{"compound": "single gas-phase pair of neutral Xe and Ir atoms", "system": "lowest-lying state found, measured from the free-atom dissociation limit", "method": "scalar-relativistic LDA", "remark": "not checked against measurements", "E_int at R = 0.4 Å [eV]": 8782.5, "E_int at R = 0.45 Å [eV]": 6109.8, "E_int at R = 0.5 Å [eV]": 4404.6, "E_int at R = 0.6 Å [eV]": 2453.0, "E_int at R = 0.7 Å [eV]": 1414.1, "E_int at R = 0.8 Å [eV]": 841.9}
{"compound": "interstitial hydrogen in amorphous indium gallium oxide (In:Ga = 1:2)", "system": "S6 (180-atom structural model)", "method": "r2SCAN + transition-state theory", "remark": "a learned potential made the glass; the activation energy is too high, to judge by measurements", "log₁₀ Dq (cm² s⁻¹), q = +1, at 100 °C": -17.1, "log₁₀ Dq (cm² s⁻¹), q = +1, at 200 °C": -13.9, "log₁₀ Dq (cm² s⁻¹), q = +1, at 300 °C": -11.9, "log₁₀ Dq (cm² s⁻¹), q = +1, at 400 °C": -10.4}
{"compound": "In at the coincidence-site-lattice interface Cu(111)/bcc Ta(110)", "system": "area per solute 0.78 nm², surface cell ratio 14:10, relative rotation 10.2°, residual Ta strain 3.1% / -2.7%", "method": "DFT (PBEsol)", "remark": "the same calculation in r2SCAN missed its lab check; an idealized interface, with no sites tried inside the Ta; the conductor would break within itself first", "free-surface minus interface segregation energy per solute atom (Rice-Wang, negative = embrittling), with the solute on the Cu fracture surface [eV]": -0.90}
{"compound": "decomposition of chemisorbed or physisorbed C₂H₅ to surface-bound CH₃CH and H on Co/Si-terminated CoSi₂(110)", "method": "r2SCAN+rVV10//rev-vdW-DF2", "remark": "not checked against measurements", "surface reaction energy ΔE, each adsorbate in its own cell [eV]": -0.23}
{"compound": "the gas-phase oxygen transfer Ir(acac) + N2O → IrO(acac) + N2", "system": "acac: acetylacetonate", "method": "PW6B95-D3(BJ)//ωB97X-D3(BJ)", "remark": "the same calculation in ωB97M-V missed its lab check on transition metals' reaction enthalpies; strong spin-orbit coupling is left out", "enthalpy change from reactants to products at 298 K [kJ mol⁻¹]": -314.1}
{"compound": "amorphous In-Ga-Zn oxide (In:Ga:Zn = 1:1:4)", "system": "O atom (bonded to 1 Ga and 3 Zn; 3.16 Å from the defect) at an O vacancy (charge +2; the missing O was bonded to 2 Ga and 1 Zn; nearest metals Zn at 2.6 Å, Ga at 3.0 Å, Zn at 3.1 Å, Ga at 3.1 Å and In at 3.1 Å)", "method": "DFT (r2SCAN)", "remark": "not checked against measurements; a learned potential made the glass; includes a lasting rearrangement of the glass; without the cell's charged background, about 0.2 eV higher per unit of positive charge; with the core hole its sign may differ", "initial-state O 1s core-level shift (CLS) from the mean O binding energy in the defect-free film [eV]": 0.21, "initial-state contribution to the O 1s binding energy shift, referenced to the same atom with no defect present [eV]": -0.05}
{"compound": "wurtzite GaN containing 4.17 at.% lanthanum relative to total cations", "system": "cell and ions relaxed to zero stress, single Ga₄₆La₂N₄₈ SQS cell", "method": "DFT (LDA)", "remark": "not checked against measurements", "electromechanical coupling factor kt² [%]": 2.0}
{"compound": "reaction Al(Me-amd)(CH3)2* → Al(CH3)2* + Me-amd* on Ru(10-11)", "system": "Me-amd: N,N'-dimethylacetamidinate", "method": "optB88-vdW//rev-vdW-DF2", "remark": "this method puts whole depositions too far uphill", "surface reaction energy ΔE, each adsorbate in its own cell [eV]": -0.26}
{"compound": "gaseous Zn(CH2Ph)Cl⁺", "system": "doublet, cation of: (benzyl)chlorozinc", "method": "ωB97X-D3(BJ)", "Hirshfeld charge on Zn [e]": 0.62, "Hirshfeld charge on the benzyl ligand [e]": 0.60, "Hirshfeld charge on Cl [e]": -0.22, "unpaired spin population on zinc from Hirshfeld analysis": 0.10, "Hirshfeld spin population on the benzyl ligand": 0.89, "unpaired spin population on chlorine from Hirshfeld analysis": 0.02}
{"compound": "*NH₃ + *F → *NH₂ + *HF on the mixed Co/Si-terminated CoSi(100) surface", "method": "RPBE//rev-vdW-DF2", "activation energy relative to the separately adsorbed reactants [eV]": 1.36}
{"compound": "amorphous 1:1:2 indium-gallium-zinc oxide", "system": "O atom (bonded to 2 Ga and 1 Zn; 2.93 Å from the defect) at an O vacancy (charge 0; the missing O was bonded to 2 Ga and 1 Zn; nearest metals Ga at 1.6 Å, Ga at 1.6 Å, Zn at 2.4 Å, Zn at 3.2 Å and Zn at 3.6 Å)", "method": "LAK on r2SCAN geometries", "remark": "such values missed their lab check; a learned potential made the glass", "nuclear quadrupole coupling constant C_Q of ¹⁷O [MHz]": 4.21}
{"compound": "(Ca, Hf)-codoped w-AlN with Ca on 12.5% and Hf on 12.5% of cation sites", "system": "cell and ions relaxed to zero stress, single Al₃₆Ca₆Hf₆N₄₈ SQS cell", "method": "DFT (LDA)", "remark": "not checked against measurements", "unit-cell edge length a [Å]": 3.238, "c lattice parameter [Å]": 5.024}